Computed values

Task: estimate the DFT (LDA) result for the NbWMo (010) surface (space group Fmm2, orthorhombic) (11.2 Å film).
Answer: specific surface energy 3.16 J/m2

Q: What does DFT (PBE) give for the (001) surface of ReSTe (space group F-43m) (5.1 Å film)?
A: The specific surface energy is 0.51 J/m2.

Task: estimate the r2SCAN+D3(BJ) result for the (110) surface of SrZn2N2 (space group P2/m) (5.1 Å film) (remark: doubtful: it includes the strain energy of another functional's geometry).
Answer: specific surface energy 0.38 J/m2

Q: What does DFT (PBE) give for the Ta2O5 (110) surface (space group Cmmm, orthorhombic) (7.4 Å film)?
A: The specific surface energy is 0.53 J/m2.

Q: What does WC give for the (11-20) surface of Ba2N (space group R-3m) (9.9 Å film) (remark: doubtful: it includes the strain energy of another functional's geometry)?
A: The specific surface energy is 0.33 J/m2.

Q: What does DFT (r2SCAN) give for the Si-II (001) surface (22.4 Å film) (remark: doubtful: it includes the strain energy of another functional's geometry)?
A: The specific surface energy is 0.98 J/m2.
In experiments on Si (Fd-3m), the surface energy is 1.24 J/m².

Task: estimate the DFT (PBEsol) result for the Zr3CN2 (010) surface (space group Immm, orthorhombic) (9.2 Å film).
Answer: specific surface energy 1.63 J/m2

Q: What does DFT (LDA) give for the Si2CGe (11-20) surface (space group R3m, rhombohedral) (6.7 Å film) (remark: doubtful: it includes the strain energy of another functional's geometry)?
A: The specific surface energy is 0.93 J/m2.